Calculated properties

r2SCAN+rVV10 predicts that a C atom (in CF; bonded to F, and to O and Al of the surface) of reacted CF2 (split into CF (on Al and O) and F (on Al)) on amorphous Al2O3 with a surface fluorine density of 7.2 nm⁻² (surface coverage 0.90 nm⁻²) (remark: one small patch, and a learned potential made the glass; the surface is metastable, as it has a lower form; other products may be lower) has an interatomic distance between bonded C and F atoms of 1.32 angstrom, a length of the C-O bond to the substrate of 1.23 angstrom, a length of the C-Al bond to the substrate of 2.05 angstrom and a vertical distance above the highest heavy atom of the adsorbate-free surface of -1.2 angstrom.

RPBE//rev-vdW-DF2 gives the reaction Ru(CH2CHCHCH2)(PhEt)* → Ru(CH2CHCHCH)(PhEt)* + H* on Ru(10-15) precovered with 5.9 O per nm² (1.69 nm² cell, PhEt: ethylbenzene) (remark: the layer rearranges into a higher form than its reference, and a lower one may exist; the search may have missed a lower arrangement of the layer; it binds differently on the clean surface) a TS energy shift, covered minus clean surface, gas-referenced of 1.72 eV.

HSE gives wz-GaN:Sr,Hf with 8.33% Sr and 8.33% Hf as percentages of all cation sites (unstressed, disorder represented by a single Ga40Sr4Hf4N48 quasirandom cell) (remark: not checked against measurements) a longitudinal sound velocity v33^D of 6.91 km s⁻¹.

HSE predicts that substitutional yttrium on the hafnium site paired with substitutional carbon on the oxygen site in hafnium dioxide (HfO2) [Pca21] (charge 0, spin 1/2, on the O site with 4 Hf at a mean 2.18 Å, about C1 symmetry, nucleus: O with 3 Hf at 2.04 to 2.14 Å, 2.68 Å from the atom with the most spin) (remark: the electron may be partly the host's own) has a net p-electron spin within the atom's projector augmented-wave sphere of 0.025 electrons.

r2SCAN+rVV10 predicts that lone lead atom on a free-standing one-layer 1T-SnS2 membrane with two S vacancies, one in each face and as near each other as possible (remark: this method missed its lab check) has a binding energy at the most stable site, relative to the free atom (positive = bound) of 3.37 eV, an ETS (through-sheet penetration, free atom = 0) of -1.31 eV, an adsorption energy at the most stable site relative to bulk Pb, negative if more stable than the bulk of -0.27 eV, a transition-state energy for passing through the sheet, relative to bulk Pb of 1.79 eV, an energy of the lowest-energy site referenced to the adatom on the pristine sheet of -1.14 eV and an energy difference between the penetration transition state and an adatom on the pristine sheet, positive if the transition state is higher of 0.92 eV.

LAK on r2SCAN geometries predicts that an O atom (bonded to 2 In, 1 Ga and 1 Zn; 2.74 Å from the defect) at interstitial H (charge -1; as H on metal; nearest metals Ga at 1.8 Å, In at 1.9 Å, Ga at 2.6 Å, In at 2.8 Å and Zn at 3.5 Å) in amorphous InGaZnO4 (cooled at 3 K/ps) (remark: such values missed their lab check; a learned potential made the glass; usually not the lowest form at this charge; includes a lasting rearrangement of the glass) has a ¹⁷O quadrupole coupling C_Q (eQV_zz/h) of -2.44 MHz.

optB86b-vdW predicts that a bilayer of MoSiGeN4 (N-Si-N-Mo-N-Ge-N from the bottom) on MoSi2N4 in AbBcBbA CbBaBbC stacking (anion positions in capital letters, lowest plane first, strained to remove the lattice mismatch) (remark: not checked against measurements) has an Ev vs. top-surface vacuum level of -5.991 eV and a conduction-band minimum (CBM) measured from the upper-surface vacuum level of -4.468 eV.

r2SCAN+rVV10 gives the band of the wag of BH2 bonded to C and Si (one mode per cell) at the reacting site after the step BH3(g) → BH2* + H* (at the two atoms of one dimer (bare Si and bare C)) on bare Si(001) slab with the (2×1) reconstruction (slab model with a cell area of 2.4 nm²) (remark: the product may have lower forms) a harmonic vibrational frequency of 987 1/cm and a harmonic wavenumber with deuterium substituted for hydrogen of 783 1/cm.

r2SCAN with half a core hole predicts that an O atom (neighbours Ga at 1.82 Å (which has 4 O), Ga at 2.01 Å (5 O), In at 2.16 Å (6 O), In at 2.20 Å (7 O)) in In-Ga-O in the amorphous phase (In:Ga at. ratio 1:1) (non-defective cell, melt-quench realization 8, spectrum broadened by 1 eV, photon energies calibrated using the experimental ZnO peak) (remark: not checked against measurements; a learned potential made the glass) has an oxygen K-edge photoabsorption cross section at peak 1 of 3 of 1.39 Mb, a σ_peak (O K-edge, 2nd of 3 peaks) of 0.89 Mb and a σ_abs at the 3rd of 3 O K-edge peaks of 0.57 Mb.

PBEsol on r2SCAN geometries predicts that substitutional gallium on the nitrogen site in Nb4N3 [I4/mmm] (most favorable crystallographically distinct site) (remark: not checked against measurements) has a heat of solution of gallium (references: bulk Ga, N2) of 6.49 eV.

transition-state theory on RPBE//r2SCAN+rVV10 gives the reaction O-InMe2* + H2O2 → O-InMe(OMe)* + H2O (oxidant's insertion; following O-H* + InMe3 → O-InMe2* + CH4; the grafted In is bonded to one O and one OH of the surface) on (101) surface of α-cristobalite SiO2 with 4.9 Q³ silanols per nm² (computational cell spanning 1.63 nm^2) (remark: not checked against measurements; a higher saddle may lie on the way; other bonds change too) a decadic logarithm of the rate of passage over the barrier (s⁻¹ per empty site) starting from gas at 1 Torr and 100 °C of -6.9, a decadic logarithm of the rate of passage over the barrier (s⁻¹ per empty site) starting from gas at 1 Torr and 200 °C of -5.1, a decadic logarithm of the rate of passage over the barrier (s⁻¹ per empty site) starting from gas at 1 Torr and 300 °C of -3.9, a decadic logarithm of the rate of passage over the barrier (s⁻¹ per empty site) starting from gas at 1 Torr and 400 °C of -3.1, a log10 k for the surface reaction of the adsorbed reactant (k in s⁻¹, 100 °C) of 1.6 and a log10 k for the surface reaction of the adsorbed reactant (k in s⁻¹, 200 °C) of 4.1.

optB88-vdW//rev-vdW-DF2 predicts that the reaction cyclo[CH(CH3)CH2N(CH3)2SiHO]* → cyclo[CH(CH3)CH2N(CH3)2SiO]* + H* on Ni(111) (remark: the same calculation in rev-vdW-DF2 missed its lab check) has a transition-state energy relative to the adsorbed reactant of 0.01 eV.